Calculated properties

Fr3AuPo (P6_3/m) | r²SCAN+rVV10 | lightness in the CIE L*a*b* color space: 49 | CIE a*: -4 | colour coordinate b*: -4 | CIELAB chroma C*: 6
W7Co6 (R-3m) | r2SCAN | lightness in the CIE L*a*b* color space: 81 | CIE a*: 1 | colour coordinate b*: 1 | CIELAB chroma C*: 2
Mg8RhCu2 intermetallic (C2/m) | r2SCAN | lightness in the CIE L*a*b* color space: 87 | CIE a*: -2 | colour coordinate b*: -1 | CIELAB chroma C*: 2
Hf2CuZn3 (Pmm2) | r2SCAN | lightness in the CIE L*a*b* color space: 77 | CIE a*: 1 | colour coordinate b*: 9 | CIELAB chroma C*: 9